Simulation summary

* cubic In1 N1 Y3 in Pm-3m: r2SCAN+SOC computed bandgap 0.00 eV
* orthorhombic Cu2 S2 Te2 Zn1 Zr1 in Fmm2, under an applied pressure of 4 GPa: HSE06 computed bandgap 1.69 eV
* triclinic ordered Si0.5Ge0.5O2 in P1, (100) in-plane biaxial strain of +1%, no out-of-plane cell relaxation: r2SCANh computed bandgap 6.10 eV
* tetragonal C2 Fe1 La1 Mo1 in I-4m2: HSEsol computed bandgap 0.00 eV
* orthorhombic Ag2 As1 O8 P1 Sr2 in Amm2, ε_[010] = +2%, uniaxial: DD-RSH-CAM (remark: doubtful: the differences between the cells may be largely numerical noise or rounding) computed bandgap 5.47 eV
* Ti2AlO in P63/mmc: HSE06 computed bandgap 0.00 eV
* tetragonal Ag1 Cu5 in P4/mmm, under an applied pressure of 5 GPa: HSE06 computed bandgap 0.00 eV
* rhombohedral Ac1 Br1 Ge1 Mg1 in R-3m, under an applied pressure of 1.5 GPa: DD-PBE0 computed bandgap 1.38 eV